Q: What does r2SCAN meta-GGA give for rhombohedral perovskite KNbO3 (+1% biaxial strain in the (0001) plane)?
A: The strain normal to the (0001) plane is -0.495 %.

Task: estimate the r2SCAN+D3(BJ) result for HfPt3S8 in P-3m1, no. 164 (+1.5% biaxial strain in the (0001) plane).
Answer: strain normal to the (0001) plane -2.121 %

Q: What does r2SCAN+rVV10 give for 2H-WTe2 (+1.6% biaxial strain in the (0001) plane)?
A: The strain normal to the (0001) plane is -0.792 %.

Task: estimate the HSE06 hybrid DFT result for ordered Na0.5Li0.5TaS2 in P-3m1, no. 164 (-1% biaxial strain in the (0001) plane).
Answer: strain normal to the (0001) plane 0.540 %

Task: estimate the r2SCAN meta-GGA result for BaTiP2S8 in P-3, no. 147 (+1.5% biaxial strain in the (0001) plane).
Answer: strain normal to the (0001) plane -0.957 %

Q: What does r2SCAN meta-GGA give for Mg2Cd3S5 in R3m (+1.5% biaxial strain in the (0001) plane)?
A: The strain normal to the (0001) plane is -1.263 %.

Q: What does r2SCAN+rVV10 give for ordered W0.75Mo0.25Se2 in P-6m2, no. 187 (-1.2% biaxial strain in the (0001) plane)?
A: The strain normal to the (0001) plane is 0.563 %.

Task: estimate the r2SCAN meta-GGA result for ZrTi2Pt3Si3 in P3m1, no. 156 (+2% biaxial strain in the (0001) plane).
Answer: strain normal to the (0001) plane -1.486 %

Task: estimate the r2SCAN meta-GGA result for Cs2Rb2BeAsP in R3m, no. 160 (+1.5% biaxial strain in the (0001) plane).
Answer: strain normal to the (0001) plane -0.630 %

Q: What does r2SCAN meta-GGA give for ordered Mg0.125Zn0.875O in P3m1, no. 156 (+3% biaxial strain in the (0001) plane)?
A: The strain normal to the (0001) plane is -3.378 %.

Task: estimate the r2SCAN+rVV10 result for VTe2 in P-6m2, no. 187 (-1% biaxial strain in the (0001) plane).
Answer: strain normal to the (0001) plane 0.428 %

Q: What does r2SCAN meta-GGA give for TiPdGe in P-62m, no. 189 (+1.2% biaxial strain in the (0001) plane)?
A: The strain normal to the (0001) plane is -1.597 %.

Q: What does r2SCAN+rVV10 give for rhombohedral BN (+2% biaxial strain in the (0001) plane)?
A: The strain normal to the (0001) plane is 0.075 %.

Task: estimate the r2SCAN meta-GGA result for ε-TiO (+4.5% biaxial strain in the (0001) plane).
Answer: strain normal to the (0001) plane -2.510 %

Q: What does r2SCAN meta-GGA give for MgHg3S2Te2 in R3m (-1% biaxial strain in the (0001) plane)?
A: The strain normal to the (0001) plane is 0.869 %.

Q: What does HSE06 hybrid DFT give for Cd5ZnSSe5 in R3, no. 146 (+0.5% biaxial strain in the (0001) plane)?
A: The strain normal to the (0001) plane is -0.412 %.

Q: What does r2SCAN meta-GGA give for GaAlB3N5 in R3m (+0.75% biaxial strain in the (0001) plane)?
A: The strain normal to the (0001) plane is -0.195 %.

Q: What does HSE06 hybrid DFT give for BaCO3 in R3m, no. 160 (-0.5% biaxial strain in the (0001) plane)?
A: The strain normal to the (0001) plane is 0.816 %.

Q: What does r2SCAN meta-GGA give for ordered Si0.25Ge0.75 in R3m, no. 160 (+3% biaxial strain in the (0001) plane)?
A: The strain normal to the (0001) plane is -0.939 %.

Task: estimate the r2SCAN+rVV10 result for 1T-MnSe2 in P-3m1 (+2.25% biaxial strain in the (0001) plane).
Answer: strain normal to the (0001) plane -2.922 %

Q: What does HSE06 hybrid DFT give for CdZn4Se5 in R3m (-2.25% biaxial strain in the (0001) plane)?
A: The strain normal to the (0001) plane is 1.495 %.

Q: What does r2SCAN meta-GGA give for Au2CrO2 in P-3m1, no. 164 (+1% biaxial strain in the (0001) plane)?
A: The strain normal to the (0001) plane is -0.700 %.

Q: What does HSE06+D3 give for As2Se3 in P-3m1 (+0.8% biaxial strain in the (0001) plane)?
A: The strain normal to the (0001) plane is -0.524 %.

Task: estimate the r2SCAN meta-GGA result for 33R-SiC in R3m, no. 160 (+3% biaxial strain in the (0001) plane).
Answer: strain normal to the (0001) plane -0.499 %